crystal  space group  functional  U spin moment magnitude (with SOC) [μB]  total m_s (with SOC) [μB per formula unit]
NaIn2UI6  R3, no. 146  r2SCAN+U  2.75  2.90